Simulation summary

Zn on Al's site near the interface of amorphous Al2O3 on amorphous InGaZn4O7, 1.9 Å into the amorphous Al2O3 from interface 2, at a site bonded to 5 O by TASK (remark: one site in one model; shallow levels aren't counted) -> stable charge across the gap of amorphous InGaZn4O7 -1 e
interstitial Zn atom in the vicinity of the a-HfO₂/a-InGaZn₄O₇ interface, 7.1 Å into the amorphous InGaZn4O7 from interface 2, bonded to 4 O + 1 Zn at charge +2 by HSE06 hybrid DFT (remark: one site in one model; shallow levels aren't counted) -> stable charge across the gap of amorphous InGaZn4O7 2 e